Computed values

Compound; Case; Theory; Remark; ²⁷Al quadrupolar coupling constant [MHz]; Voronoi atomic spin population ρ [electrons]
AlN; defect pair of B on the Al site and B on the Al site, charge -1, spin 1/2, about C1 symmetry, nucleus: Al with 4 N at 1.88 to 2.01 Å, 3.18 Å from the atom with the most spin; DD-PBE0 on HSE06 geometries; this charge is never the stable one; 8.20; 0.021